Computed values

formula	space group	system	theory	result
w-aluminum nitride	-	vacancy-silicon pair (V_Al–Si_Al), q = -1, S = 1/2, approximately C1 symmetry	HSE	summed spin population Σρ(Al) 0.01 electrons; summed spin population Σρ(N) 0.99 electrons; summed spin population Σρ(Si) 0.00 electrons
alpha-alumina	R-3c	interstitial tantalum, charge state +1, total spin 1, approximate point group S6	r²SCAN on HSE06 geometries	summed spin population Σρ(Al) 0.12 electrons; summed spin population Σρ(O) 0.57 electrons; summed spin population Σρ(Ta) 1.31 electrons